formula  symmetry  system  experiment  method  result
Co4Mn19Se14  P-4m2  -  -  r2SCAN meta-GGA  largest local moment 4.25 μ_B; saturation magnetic polarisation Js 0.34 T; modulus of the electron spin polarization P(EF) 73 %; lowest energy among non-FM spin configurations, referenced to FM -88 meV per magnetic atom
Ba2Pd(PO4)2  C2/m, No. 12  -  -  r2SCAN meta-GGA  bulk elastic modulus 67 GPa
cesium zinc antimonide CsZn2Sb2  I4/mmm, No. 139  -  -  r2SCAN meta-GGA  mean atomic volume 30.5 Å³/atom
barium palladium arsenide Ba4PdAs2  Cc, No. 9  -  -  phonons at Γ and the response to a field (r2SCAN+rVV10)  total (electronic + ionic) dielectric constant passed to AMSET 26.1; polar phonon effective energy ħω_eff 16 meV
hafnium zirconium boride HfZrB4  P6/mmm, No. 191  spin-orbit: if heavy  -  the Boltzmann equation for a metal (on r2SCAN's electron-phonon coupling, with PBEsol's spin-orbit correction)  intrinsic (phonon-limited) resistivity ρe-ph at T = 300 K (r²SCAN plus SOC correction, if any) 5.47 μΩ·cm; ρph(300 K) along the most conductive axis 5.04 μΩ·cm; resistivity anisotropy ρ_max/ρ_min 1.31; r2SCAN electron mean free path at 300 K, including any spin-orbit correction 44.8 nm; r2SCAN Drude scattering time τ of electrons at 300 K, including any SOC correction 43.8 fs; ρ(300 K) for 8 nm × 8 nm wire (r2SCAN, SOC-corrected where applicable) 27.8 μΩ·cm
Cu6GeAs  Fm-3m  -  -  r2SCAN meta-GGA  mean atomic volume 12.6 Å³/atom
Zn2SiSe4  I-42m, No. 121  -  -  r2SCAN+rVV10  formation energy from the elements -0.68 eV/atom
Ta2Si (ditantalum silicide)  I4/mcm, No. 140  spin-orbit: if heavy  -  the Boltzmann equation for a metal (r2SCAN, scaled by Ziman's formula, with PBEsol's spin-orbit correction)  electrical resistivity due to phonon scattering at 77 K in the Ziman approximation, using r2SCAN with any correction for spin-orbit interaction 6.52 μΩ·cm
magnesium vanadium oxide Mg4VO5  P63/mmc, No. 194  (10-10)-oriented surface  -  r2SCAN+U  surface energy 2.89 J m-2
BeB2 (beryllium diboride)  R-3m, No. 166  -  BeB2 (phase not stated): density 2.42 g/cm³ (pycnometry)  r2SCAN meta-GGA  mass per unit volume 2.52 g/cc; crystal binding energy relative to isolated atoms 5.33 eV/atom; DOS at EF 0.001 per eV per atom
yttrium copper oxide YCuO3  Pnma, No. 62  -  -  r2SCAN+U  largest local moment 0.85 μ_B; saturation magnetic polarisation Js 0.00 T
monoclinic sodium metathioantimonite  -  -  -  r2SCAN meta-GGA  high-frequency dielectric constant 6.84; lowest optical phonon frequency at Γ 56 cm⁻¹; highest phonon frequency at Γ with the non-analytical term correction 342 cm⁻¹; mean wavenumber of the polar vibrational modes 100 cm⁻¹